We ran HSE06//r2SCAN+rVV10 on the fluorinated (110) surface of rutile SnO₂, with initial terminal and bridging F coverages of 4.7 and 4.7 nm⁻², respectively, after substituting 2 F for each of 0.8 O per nm² (1.29 nm² cell) (remark: a rebuilt layer, which a real surface needn't reach; sensitive to the slab's thickness) and found that its valence band maximum of the slab's upper half relative to vacuum is -10.28 eV and its lowest empty level of the top half of the slab, measured from vacuum is -7.38 eV.